Compound & Case & Theory & Remark & Result \\
\hline
amorphous In-Zn-O with In:Zn = 1:3 & O atom (bonded to 1 In and 3 Zn; 3.84 Å from the defect) at an O vacancy with one H 3.4 Å away (charge -1; as H on metal; the missing O was bonded to 4 Zn; the metals nearest to the vacant site are In at 1.8 Å, Zn at 1.9 Å, Zn at 1.9 Å, Zn at 2.7 Å and Zn at 3.1 Å) & LAK on r2SCAN geometries & such values missed their lab check; a learned potential made the glass; it may ionize in a larger cell; metals trap two of the electrons, and in HSE06 such forms are almost never as stable as charge +1 & oxygen-17 quadrupolar coupling C_Q 2.86 MHz \\
amorphous Ga-Zn-O with Ga:Zn = 1:1 & O atom (bonded to 1 Ga and 2 Zn; to 1 Ga and 3 Zn without the defect; 2.71 Å from the defect) at an O vacancy (charge +2; the missing O was bonded to 2 Ga and 1 Zn; nearest metals Zn at 2.1 Å, Ga at 2.1 Å, Ga at 2.5 Å, Ga at 3.1 Å and Ga at 3.7 Å) & HSE06 on r2SCAN geometries & such values missed their lab check; a learned potential made the glass; includes a lasting rearrangement of the glass & oxygen-17 quadrupolar coupling C_Q 4.82 MHz \\
amorphous mixed oxide of indium, gallium and zinc in the atomic proportions 5:1:6 & O atom (bonded to 2 In and 2 Zn; 3.99 Å from the defect) at interstitial H (charge +1; as a hydroxyl; nearest metals Ga at 2.6 Å, In at 2.7 Å, In at 2.8 Å, In at 2.9 Å and Zn at 3.3 Å) & LAK on r2SCAN geometries & such values missed their lab check; a learned potential made the glass & oxygen-17 quadrupolar coupling C_Q -1.88 MHz \\
amorphous Ga-Zn-O with Ga:Zn = 5:1 & O atom (bonded to 3 Ga; 2.57 Å from the defect) at interstitial H (charge -1; as H on metal; nearest metals Ga at 1.5 Å, Ga at 2.5 Å, Ga at 2.8 Å, Ga at 2.9 Å and Ga at 2.9 Å) & HSE06 on r2SCAN geometries & such values missed their lab check; a learned potential made the glass; usually not the lowest form at this charge; includes a lasting rearrangement of the glass & oxygen-17 quadrupolar coupling C_Q 6.10 MHz \\
amorphous In-Zn-O with In:Zn = 5:1 & O atom (bonded to 4 In; 2.85 Å from the defect) at an O vacancy holding one H (charge +1; as H on metal; the missing O was bonded to 2 In and 1 Zn; nearest metals Zn at 1.9 Å, In at 2.2 Å, In at 2.6 Å, Zn at 2.7 Å and In at 3.3 Å) & LAK on r2SCAN geometries & such values missed their lab check; a learned potential made the glass; includes a lasting rearrangement of the glass & oxygen-17 quadrupolar coupling C_Q 3.82 MHz \\
amorphous In-Ga-O with In:Ga = 1:2 & O atom (neighbours Ga at 1.83 Å (which has 4 O), Ga at 1.86 Å (4 O), In at 2.17 Å (5 O); 2.64 Å from the defect) at an O vacancy (charge 0; the missing O was bonded to 2 In and 2 Ga; nearest metals Ga at 1.5 Å, In at 1.8 Å, In at 2.2 Å, Ga at 2.5 Å and Ga at 3.7 Å) & LAK on r2SCAN geometries & such values missed their lab check; a learned potential made the glass & oxygen-17 quadrupolar coupling C_Q 5.12 MHz; quadrupolar asymmetry 0.40 \\
amorphous In-Zn oxide (In:Zn = 1:2) & O atom (bonded to 1 In and 3 Zn; 3.60 Å from the defect) at an O vacancy (charge 0; the missing O was bonded to 2 In and 1 Zn; nearest metals Zn at 1.6 Å, In at 1.7 Å, In at 1.8 Å, In at 3.3 Å and Zn at 3.6 Å) & LAK on r2SCAN geometries & such values missed their lab check; a learned potential made the glass & oxygen-17 quadrupolar coupling C_Q 2.07 MHz \\
amorphous mixed oxide of indium, gallium and zinc in the atomic proportions 3:2:1 & O atom (bonded to 1 In, 1 Ga and 1 Zn; 3.37 Å from the defect) at an O vacancy (charge 0; the missing O was bonded to 1 In, 1 Ga and 1 Zn; nearest metals Zn at 2.1 Å, In at 2.3 Å, Ga at 2.5 Å, Ga at 2.6 Å and Zn at 3.2 Å) & LAK on r2SCAN geometries & such values missed their lab check; a learned potential made the glass & oxygen-17 quadrupolar coupling C_Q 4.63 MHz \\
amorphous Ga-Zn oxide (Ga:Zn = 1:5) & O atom (bonded to 1 Ga and 3 Zn; 3.22 Å from the defect) at interstitial H (charge +1; as a hydroxyl; nearest metals Zn at 2.5 Å, Zn at 2.5 Å, Zn at 2.6 Å, Zn at 2.8 Å and Zn at 2.9 Å) & HSE06 on r2SCAN geometries & such values missed their lab check; a learned potential made the glass; includes a lasting rearrangement of the glass & oxygen-17 quadrupolar coupling C_Q 1.95 MHz \\
amorphous mixed oxide of indium, gallium and zinc in the atomic proportions 3:1:1 & O atom (bonded to 4 In at 2.14 to 2.37 Å), melt-quench model no. 6, without defects & LAK on r2SCAN geometries & such values missed their lab check; a learned potential made the glass & oxygen-17 quadrupolar coupling C_Q -2.85 MHz \\
non-crystalline InGaZnO$_{4}$ formed by cooling at 3 kelvin per picosecond & O atom (bonded to 2 Ga and 1 Zn; 3.41 Å from the defect) at an O vacancy (charge +2; the missing O was bonded to 1 Ga and 2 Zn; nearest metals Zn at 2.1 Å, Ga at 2.1 Å, Zn at 2.9 Å, In at 2.9 Å and Ga at 3.1 Å) & LAK on r2SCAN geometries & such values missed their lab check; a learned potential made the glass; includes a lasting rearrangement of the glass & oxygen-17 quadrupolar coupling C_Q 4.23 MHz \\
amorphous mixed oxide of indium, gallium and zinc in the atomic proportions 2:1:2 & O atom (bonded to 1 In and 2 Ga; 2.99 Å from the defect) at an O vacancy (charge 0; the missing O was bonded to 2 In and 1 Zn; nearest metals In at 1.7 Å, In at 1.9 Å, Zn at 2.0 Å, Zn at 2.9 Å and Ga at 3.6 Å) & DFT-r2SCAN & such values missed their lab check; a learned potential made the glass & oxygen-17 quadrupolar coupling C_Q 4.27 MHz; quadrupolar asymmetry 0.48 \\